Calculations on H_i near the SiO₂/Si(001) interface in model 2 (depth 7.3 Å in Si (interface 1), bonded to 2 Si in charge state +1 and to 1 Si in charge state -1) with DFT-HSE06 (remark: one site in one model; this method missed its lab check) yield an isotropic Si-29 hyperfine coupling of the atom with the most spin (charge state 0) of -118.5 MHz.